First-principles data

HSE gives KRbTlI3 in C2/c, monoclinic (remark: doubtful: it includes the strain energy of another functional's geometry) a mixing energy relative to K2TlI3 and Rb2TlI3 in the Immm structure of 1.061 meV atom⁻¹. SOGGA gives KRb3Tl2I6 in C2, monoclinic a mixing energy relative to K2TlI3 and Rb2TlI3 in the Immm structure of 0.676 meV atom⁻¹.